Computed values

Q: What does r2SCAN+rVV10 give for the band of the Si-O stretch of OH bonded to Si (one mode per cell) on Si(111), with one OH on each top Si atom (1.2 nm² cell) (remark: not checked against measurements; an idealized termination)?
A: The absolute IR intensity A per cell (E-field perpendicular to the surface) is 350 km/mol.

Q: What does r2SCAN with a full core hole give for an O atom (neighbours Ga at 1.84 Å (which has 4 O), Ga at 1.84 Å (4 O), In at 2.14 Å (7 O)) in amorphous InGaO_x (In/Ga = 1/2) (melt-quench model no. 3, without defects, 1 eV smearing, energy calibration from the experimental ZnO peak position) (remark: such values missed their lab check; a learned potential made the glass)?
A: The rising-edge energy at 0.25 Mb in the O K-edge absorption spectrum is 532.78 eV, the O K-edge XAS centroid (528–548 eV) is 538.83 eV, the O K-edge XAS peak position (1st of 3 peaks) is 534.2 eV, the energy of the 2nd of 3 peaks in the O K-edge XANES is 538.3 eV and the photon energy at the 3rd of 3 O K-edge absorption maxima is 544.4 eV.

Task: estimate the r2SCAN+rVV10 result for orthorhombic antipolar Hf0.5Zr0.5O2 (space group No. 61, Pbca) containing germanium on 6.25% and titanium on 6.25% of its cation sites (relaxed lattice parameters and positions (zero stress), one Hf14Zr14Ge2Ti2O64 SQS, no configurational averaging).
Answer: mean Bader charge on Ge atoms 2.49 e, mean Bader charge on Hf atoms 2.73 e, mean Bader charge on Zr atoms 2.69 e, mean Bader charge on Ti atoms 2.35 e and mean Bader charge on O atoms -1.34 e

Task: estimate the r2SCAN ΔSCF on HSE06 geometries result for a Hf atom (bonded to 6 O at 2.00 to 2.23 Å; 2.7 Å from the defect's centre; 3.3 Å into the amorphous HfO2 from the interface) at an O vacancy (charge +2; 5.1 Å into the amorphous HfO2 from the interface) in a stack of amorphous HfO2 on amorphous Al2O3 (remark: atoms' shifts narrowly missed their lab check; one small model of the interface; includes a wider rearrangement of the stack; the frozen core made Hf's shifts 21% too large in test molecules).
Answer: core-level shift (CLS) of Hf 4f from its mean binding energy inside the pristine (defect-free) amorphous HfO2 0.55 eV

Task: estimate the HSE06 result for interstitial H near the Al2SiO5/GaN(0001) interface (2.4 Å into the GaN from interface 2, the N face, (000-1), of GaN against Al2SiO5, bonded to 1 Ga + 1 N at charge +1, bonded to 2 Ga at charge -1) (remark: one site in one model).
Answer: net spin moment of the cell at charge +1 0.00 μB, nearest-neighbor distance of the H atom, to N, charge state +1 1.005 angstrom and IAO atomic charge of H for the defect in charge state +1 0.26 e

Q: What does RPBE give for a 4-atom In cluster on Ir(111) (lowest form found, unreacted with the surface) (remark: the same calculation in r2SCAN+rVV10 missed its lab check; a larger cell may hold a lower, longer shape)?
A: The energy released per atom when isolated adatoms aggregate into the cluster (positive if exothermic) is -0.01 eV, the energy to remove one atom from the cluster as an isolated adatom is -0.03 eV, the average binding energy per atom of the supported cluster, free-atom reference (positive = bound) is 2.81 eV and the fragmentation energy, N → 2 + 2 atoms, both fragments adsorbed is -0.01 eV.

Q: What does HSE06 on r2SCAN geometries give for an O atom (bonded to 1 Ga and 2 Zn at 1.80 to 1.95 Å) in amorphous Ga-Zn oxide (Ga:Zn = 1:2) (defect-free, quenched sample 4) (remark: such values missed their lab check; a learned potential made the glass)?
A: The C_Q (e²qQ/h) of ¹⁷O is 5.10 MHz.

Q: What does LDA give for monolayer SnGeTe2 in the SnS structure, Ge and Te on top, Sn and Te at the bottom (polar shift along the rectangular-cell diagonal, fully relaxed) (remark: not checked against measurements)?
A: The total energy minus that of the polar form is 4.43 meV per 4-atom cell.

Q: What does DD-PBE0 on HSE06 geometries give for a vacant Ga site adjacent to a Te substitutional on As (Va_Ga–Te_As) in cubic gallium arsenide (charge 0, spin 1, about C3v symmetry, nucleus: Ga with 4 As at 2.45 to 2.46 Å, 4.82 Å from the atom with the most spin, mean of 6 alike) (remark: the ground state is unsure; probably depends on the cell's size)?
A: The N↑ − N↓ in the atom's Voronoi cell is 0.000 electrons.

Task: estimate the r2SCAN result for an extra O atom in amorphous Ti47N33O20 (mean over cells, without zero-point energy) (remark: not checked against measurements; the glass itself settled at a site, which makes this unsure; a cell of the glass isn't fully settled; the settled glass's own saddles weren't calculated, which makes the barrier unsure; a most stable site has a host atom moved to another place, and a lower one may have been missed; one hop may have a higher saddle; an unconverged hop may be higher; exchange with the host's own atoms wasn't searched, and may be easier; for H in metallic glasses such barriers are mostly above the measured ones; a learned potential made the glass).
Answer: diffusion energy barrier 2.77 eV

Q: What does r2SCAN on r2SCAN+rVV10 geometries give for intact adsorbed hexafluoroacetylacetone (enol) on clean Ge(100)-p(2×2) surface with asymmetric dimers (adsorption density 0.78 nm⁻²)?
A: The ΔE_vac (adsorbate-covered minus adsorbate-free surface) is 0.41 eV.

Q: What does r2SCAN+rVV10 give for a surface Ge atom (bonded to H and 2 Ge, and to Al of the adsorbate; 0.3 Å above the adsorbate-free surface's top heavy atom) beside reacted Al(NMe2)3 (inserted into a surface Ge-Si bond) on H-terminated Si0.5Ge0.5(100)-(2×1) (one H per dimer atom) (adsorption density 0.82 nm⁻²) (remark: one random arrangement of the alloy; other products may be lower)?
A: The internuclear distance of the germanium-hydrogen bond is 1.55 angstrom, the bond distance R(Ge–Ge) is 2.45 angstrom and the distance from surface Ge to the bonded Al atom of the adsorbate is 2.54 angstrom.

Task: estimate the RPBE + harmonic transition-state theory on rescaled r2SCAN geometries and vibrations result for He interstitial migration in hafnium nitride (Fm-3m) (remark: not checked against measurements; most of the impurity would be trapped at vacancies, so a measured diffusivity would be lower).
Answer: common logarithm of the diffusion constant in m² s⁻¹ at 100 °C -19.6, common logarithm of the diffusion constant in m² s⁻¹ at 400 °C -13.6, common logarithm of the diffusion constant in m² s⁻¹ at 800 °C -10.8, effective activation energy of diffusivity, −k_B d(ln D)/d(1/T), at 400 °C 0.99 eV and log10 of the diffusion pre-exponential factor D_0 (m²/s) at 400 °C -6.2

Task: estimate the harmonic transition-state theory on optB88-vdW//rev-vdW-DF2 result for the reaction Ti(N(CH3)2)4* → Ti(CH3NCH2)(N(CH3)2)3* + H* on Si-terminated C54-TiSi2(111) precovered with 5.5 I per nm² (surface cell area 1.82 nm²) (remark: the same calculation in rev-vdW-DF2 missed its lab check on clean surfaces' barriers; the barrier may be too high, as the path starts above the reactants' lowest state; any barrier to entering the layer is left out; may be too fast, as any rise to the separated fragments isn't counted).
Answer: log10(s_r) at 300 °C, with s_r the reactive sticking coefficient without blocking by the layer -4.2

Task: estimate the RPBE on r2SCAN geometries result for Ti on Nb's site in amorphous Ni60Nb40 (mean over sites) (remark: the same calculation in r2SCAN missed its lab check; a learned potential made the glass; only 2 sites gave a value; sites were chosen for an easy hop of the host's atom).
Answer: activation energy of the vacancy hop relative to that of Nb itself (difference in barriers minus vacancy binding) -0.27 eV

Task: estimate the r2SCAN+rVV10 with HSE06 band edges result for a Gd substitutional on Ga (Gd_Ga) in AlGaSb2 (P-4m2) (alloy with ordered site occupancies).
Answer: only stable charge state 0.00 e